First-principles data

Compound & Symmetry & System & Method & Remark & Result \\
\hline
dizinc stannate & P4$_1$22 & point defect $\mathrm{Ge_{Sn}}$, under the most favourable growth conditions for the dopant, Δμ_Ge = -0.12 eV and Δμ_Sn = 0 eV relative to the elemental phases & r²SCAN with HSE06 band edges & not checked against measurements & defect formation energy at the valence band maximum (q = 0) 0.18 eV; formation energy ΔE$_f$ with the Fermi level at the center of the bandgap 0.18 eV \\
InAl$_7$N$_8$ & Cm & point defect $\mathrm{Co_{In}}$, ordered alloy, μ(Co) = -0.07 eV, μ(In) = 0 eV, with μ = 0 for each pure element & r²SCAN with HSE06 band edges & the defect may not keep this charge in a larger cell; not checked against measurements & defect formation energy at the valence band maximum (q = +3) 0.15 eV \\
IGZO & R3m & point defect $\mathrm{Co_{Ga}}$, under the most favourable growth conditions for the dopant, Δμ_Co = -2 eV and Δμ_Ga = -3.76 eV relative to the elemental phases & r²SCAN with HSE06 band edges & not checked against measurements & defect formation energy at the valence band maximum (q = +1) -0.32 eV; defect formation energy at the valence band maximum (q = 0) 0.85 eV; defect formation energy at the valence band maximum (q = -1) 3.33 eV; formation energy ΔE$_f$ with the Fermi level at the center of the bandgap 0.85 eV \\
alpha-trisilicon tetranitride & - & point defect $\mathrm{O_{N}}$, at the 6c position, 3 × Si at ⟨d⟩ = 1.73 Å, under the growth limit most favourable to the dopant (Δμ_O = -4.67 eV, Δμ_N = -2.23 eV, zero = pure element) & r²SCAN with HSE06 band edges & not checked against measurements & defect formation energy at the valence band maximum (q = +1) -1.34 eV; defect formation energy at the valence band maximum (q = 0) 3.21 eV; defect formation energy at the valence band maximum (q = -1) 7.11 eV; formation energy ΔE$_f$ with the Fermi level at the center of the bandgap 1.73 eV \\